DFT results

## Cs2BeSiS4 [C2]
r²SCAN+rVV10 results
formation energy from the elements: -1.34 eV atom⁻¹

## half-Heusler LiZnAs [F-43m]
r²SCAN+rVV10 results
formation energy from the elements: -0.61 eV atom⁻¹

## Au2HgSn3 [P63/mcm]
r²SCAN+rVV10 results
formation energy from the elements: -0.03 eV atom⁻¹

## YTcB2 [Pnma]
r2SCAN results
formation energy from the elements: -0.61 eV atom⁻¹

## Na2Li2Cu4S5 [R-3m]
r²SCAN+rVV10 results
formation energy from the elements: -0.84 eV atom⁻¹

## ScPtGa [Pnma]
r2SCAN results
formation energy from the elements: -1.15 eV atom⁻¹

## Li3Zn [Fm-3m]
r2SCAN results
formation energy from the elements: -0.08 eV atom⁻¹

## Mg2NF [I41/amd]
r2SCAN results
formation energy from the elements: -2.02 eV atom⁻¹

## WTe2Br [Pmmn]
r²SCAN+rVV10 results
formation energy from the elements: -0.06 eV atom⁻¹

## Ba2BeF6 [Fm-3m]
HSE06 results
formation energy from the elements: -3.73 eV atom⁻¹

## LiCrTiS4 [P2/m]
r²SCAN+rVV10 results
formation energy from the elements: -1.40 eV atom⁻¹

## BeAs [F-43m]
r²SCAN+rVV10 results
formation energy from the elements: 0.10 eV atom⁻¹

## RbPtTl [P4/nmm]
r2SCAN results
formation energy from the elements: -0.16 eV atom⁻¹

## Sr2RhPtH6 [Fm-3m]
PBEsol results
formation energy from the elements: -0.62 eV atom⁻¹

## YAcCF2 [P3m1]
r²SCAN+rVV10 results
formation energy from the elements: -2.54 eV atom⁻¹

## InTiO3I [R-3]
r2SCAN results
formation energy from the elements: -2.27 eV atom⁻¹

## Sc2RuSi [Fm-3m]
PBEsol results
formation energy from the elements: -0.62 eV atom⁻¹

## CsPb2BiS4 [R-3m], non-spin-polarized
r²SCAN+rVV10 results
formation energy from the elements: -0.79 eV atom⁻¹

## Cs6PdAu4H18 [I4/mmm]
r²SCAN+rVV10 results
formation energy from the elements: -0.27 eV atom⁻¹

## rhombohedral BaTiO3 [R3m]
r2SCAN results
formation energy from the elements: -3.41 eV atom⁻¹
experiment: BaTiO3 (P4mm): formation enthalpy -397.6 kcal/mol (298 K)

## Na5LuW4O16 [C2/m]
r2SCAN results
formation energy from the elements: -2.47 eV atom⁻¹

## Mg2Rh5SiB2 [P4/mbm]
r2SCAN results
formation energy from the elements: -0.75 eV atom⁻¹

## Cs2Hg3I8 [Cm]
r²SCAN+rVV10 results
formation energy from the elements: -0.80 eV atom⁻¹

## CaSO4·2H2O [C2/c]
r2SCAN results
formation energy from the elements: -1.72 eV atom⁻¹
experiment: formation enthalpy -484 kcal/mol for CaSO4(H2O)2 (gypsum, 298 K)

## SrGa2I4 [Cmmm]
r²SCAN+rVV10 results
formation energy from the elements: -0.98 eV atom⁻¹

## CsCu3O2 [P-3m1]
r2SCAN results
formation energy from the elements: -0.82 eV atom⁻¹

## Li8Tc [R-3]
r2SCAN results
formation energy from the elements: 0.26 eV atom⁻¹

## KBa2NH2 [R-3m]
r2SCAN results
formation energy from the elements: -0.55 eV atom⁻¹

## CaCuZn3Al [P-6m2]
PBEsol results
formation energy from the elements: -0.23 eV atom⁻¹

## ZrMoTe4 [P2/m]
r²SCAN+rVV10 results
formation energy from the elements: -0.57 eV atom⁻¹

## CsCl-type LaSb [Pm-3m]
r²SCAN+rVV10 results
formation energy from the elements: -1.22 eV atom⁻¹
experiment: LaSb (NaCl type, Fm-3m): formation enthalpy -70.8 kcal/mol, or -1.54 eV/atom

## TiNbMo4 [P4/mmm]
PBEsol results
formation energy from the elements: -0.13 eV atom⁻¹